First-principles data

Within DFT-r2SCAN, langasite-type Ba3Ga2Ge4O14 is found to have an absolute value of eQV_zz/h at the gallium nucleus of 29.6 MHz and a frequency of the uppermost Ga NQR line of 14.8 MHz.